We ran rev-vdW-DF2 on atomic I adsorbed on Ni-terminated δ-Ni2Si(100) (axes b < a < c) precovered with 2.9 PF3 per nm² (1.05 nm² cell) and found that its minimum adsorbate–surface I–Ni distance is 2.56 Å.
We ran r²SCAN on HSE06 geometries on Ca on Al's site next to Ga on Al's site in wurtzite AlN (P63mc) (charge 0, spin 1/2, about C1 symmetry, nucleus: Ca with 5 N at 2.18 to 2.92 Å, part of the defect, 2.22 Å from the atom with the most spin) and found that its CQ(⁴³Ca) is -3.73 MHz and its spin-up minus spin-down electron count in the atom's Voronoi cell is 0.046 electrons.
We ran HSE06 on the Mg-Ti pair (Mg_Si–Ti_Si) in β-Si3N4 (net spin 1 μB at charge +1 and 0 μB at charge 0) (remark: such values missed their lab check) and found that its effective harmonic phonon energy of the q = +1 potential energy curve in the +1/0 configuration coordinate diagram is 54 meV, its E(q = 0, Req of q = +1) − E(q = 0, Req of q = 0) is 0.84 eV, its S (q = 0, from the q = +1 geometry) is 11, its effective harmonic phonon energy of the q = 0 potential energy curve in the +1/0 configuration coordinate diagram is 67 meV and its free-to-bound emission linewidth at 0 K (electron capture in charge state +1) is 0.64 eV.
We ran optB88-vdW//rev-vdW-DF2 on the reaction Ir(CH2CHCHCH2)(Cp)* → Ir(CH2CHCCH2)(Cp)* + H* on Ir(211) precovered with 7.7 O per nm² (1.82 nm² cell) (remark: the same calculation in rev-vdW-DF2 missed its lab check on clean surfaces' barriers; the barrier may be too high, as the path starts above the reactants' lowest state; the clean surface was searched harder than the layer; it binds differently on the clean surface) and found that its TS energy shift, covered minus clean surface, gas-referenced is 3.15 eV.
When ZnSe:Na (F-43m, N_Na = 3.4×10²⁰ cm⁻³, 1.56% of Zn sites) (periodic array of neutral dopants, at the undoped r2SCAN lattice, no spin-orbit coupling) is calculated with LAK on r²SCAN geometries (remark: not checked against measurements), the doping-induced shift of the lowest VBM-derived level is -0.265 eV, the spectral weight in the lowest-energy level arising from valence band edge splitting is 8 %, the ΔE on doping of the 2nd-lowest split VBM level is 0.054 eV and the Bloch spectral weight of the second level of the split VBM in order of increasing energy is 90 %.
When the mean spectrum of 64 random O atoms in amorphous In-Ga oxide (In:Ga = 3:1) (defect-free, 1 eV broadening, energy scale calibrated to ZnO's measured peak) is calculated with r²SCAN with half a core hole (remark: such values missed their lab check; a learned potential made the glass), the rising-edge energy at 0.25 Mb in the O K-edge absorption spectrum is 531.67 eV, the O K-edge XAS centroid (528–548 eV) is 538.60 eV, the oxygen K-edge absorption peak energy (1st of 2 peaks) is 534.0 eV and the photon energy of O K-edge absorption peak 2 of 2 is 538.5 eV.
We ran DD-RSH-CAM on the O interstitial (O_i) in InAl3P4 (P-43m, no. 215) (an ordered alloy) (remark: a lower state may be missing; a charge may not be stable; this method missed its lab check) and found that its charge-state transition level (2-/0) referenced to the VBM is 1.76 eV and its charge-state transition level (2-/0) under the CBM is 0.79 eV.
We ran rev-vdW-DF2//r²SCAN+rVV10 on the reaction SiH3(g) + H* → SiH4(g) (abstraction by a radical) at a surface Si atom that is rebonded to a step on H-covered Si(001)-2×1 with rebonded SB steps (4.73 nm² cell) (remark: not checked against measurements) and found that its overall reaction energy, from separated reactants to separated products is -0.53 eV, its ΔE_rxn from the separated reactants to the adsorbed products, prior to desorption is -0.78 eV and its E_des (product) is 0.25 eV.
When one impact of a neutral 50 eV Ar atom on bare α-quartz SiO2(0001) with surface bonds closed into ≡Si–O–Si≡ bridges (incident along the normal, aimed at a point 0.1 Å from the highest Si atom, on a line that passes 1.57 Å from O at the top and 1.51 Å from O 0.1 Å below the top, slab at 0 K, depths below the host's highest atom, negative above it) is calculated with r²SCAN molecular dynamics (remark: one trajectory, not a mean), the projectile–nearest-atom separation at 44.2 fs is 2.91 Å, the projectile–nearest-atom separation at 63.8 fs is 3.40 Å and the projectile–nearest-atom separation at 81.6 fs is 3.71 Å.
We ran r²SCAN on HSE06 geometries on the Mg-H pair (Mg_B–H_i) in hexagonal BN (at the measured lattice, charge -1, spin 1/2, about Cs symmetry, nucleus: N with 3 B at 1.45 to 1.51 Å and 1 Mg at 2.25 Å, 1.51 Å from the atom with the most spin) (remark: this charge is never the stable one; in a test radical the isotropic part was over 25% off the all-electron value) and found that its ¹⁴N Fermi contact hyperfine constant is 21.4 MHz and its axial part b of the ¹⁴N hyperfine interaction (A∥ = a_iso + 2b) is 2.03 MHz.
We ran r2SCAN on interstitial C paired with Ti substituting for Rh in Rh (Fm-3m, no. 225) (108-site supercell, 4.27 Å apart, sharing 1 host neighbour, C beside 6 Rh) and found that its relaxation volume change ΔV_rel on pairing is -0.3 Å3, its greatest distance moved by a host atom is 0.11 Å, its net Bader charge of titanium is 1.53 e, its minimum Ti-Rh distance is 2.63 Å, its off-center displacement of Ti is 0.02 Å and its net Bader charge of carbon is -0.56 e.
We ran harmonic transition-state theory on RPBE//rev-vdW-DF2 on SiH3CH3* splitting into CH3* and SiH3* on the (112) facet of tetragonal WSi2, Si-terminated, with 8.0 Cl per nm² preadsorbed (1.24 nm² cell) (remark: the surface itself rearranges; the layer rearranges into a lower form than its reference; the layer has a lower arrangement that the search missed; counts from the reactant's rearranged layer; the top may be too high, as its layer is in a higher form than the reactant's; may include a further rebuilding of the surface; only an estimate, as no saddle converged; the reactant is unbound in this method, so this means little) and found that its log₁₀ of the forward rate constant kf (s⁻¹) at 200 °C is -35.0, its log₁₀ of the forward rate constant kf (s⁻¹) at 300 °C is -27.1 and its log₁₀ of the forward rate constant kf (s⁻¹) at 400 °C is -21.6.
When wurtzite Al0.67Sc0.33N alloyed with Ca and Hf at 4.17% and 4.17% of the cation sites, respectively (stress-free, one quasi-random Al28Sc16Hf2Ca2N48 cell) is calculated with LDA, the ε⊥^S (static, E ⊥ c) is 10.18 and the static dielectric constant along c at fixed strain is 14.59.
When the reaction Zr(NH2)4* → Zr vacancy + Zr(NH2)4(g) at a top Zr atom (originally bonded to 6 F; already out on the surface, 6.4 Å from its lattice site) on fluorinated (-111) facet of m-ZrO2 carrying 18.0 F per square nanometre (in a rebuilt form of the surface, 1.33 nm² cell) is calculated with RPBE//r²SCAN+rVV10 (remark: not checked against measurements; a state may be metastable; includes a rearrangement of the surface; the surface has many rebuilt forms, and lower ones may exist; the surface is metastable, as it has a lower form), the E_des(etch product) is 1.37 eV.
We ran r2SCAN on O on C's site in C (Fd-3m) (charge -2, Cs but nearly C2v symmetry) and found that its ⟨d(O–C)⟩ over 2 C neighbors of the defect O is 1.366 Å and its total spin moment m_spin is 0 μ_B.
We ran LAK on r²SCAN geometries on an O atom (bonded to 1 Ga and 2 Zn; 2.83 Å from the defect) at interstitial H (charge +1; as a hydroxyl; nearest metals Zn at 2.4 Å, In at 2.5 Å, Zn at 2.7 Å, In at 2.8 Å and Ga at 2.8 Å) in amorphous oxide with a metal composition of In:Ga:Zn = 3:1:2 (remark: such values missed their lab check; a learned potential made the glass) and found that its ¹⁷O quadrupolar coupling constant C_Q is 4.23 MHz.